Simulation summary

r2SCAN gives an Al atom occupying an Y lattice site neighboring a Si atom occupying an Y lattice site (Al_Y–Si_Y) in C-type Y2O3 (charge +1, C1 symmetry) a mean distance from Si to 4 O neighbours (for the defect's Si) of 1.680 Å, a mean distance from Al to 2 O neighbours (for the defect's Al) of 1.847 Å and a net spin moment of 0 μB.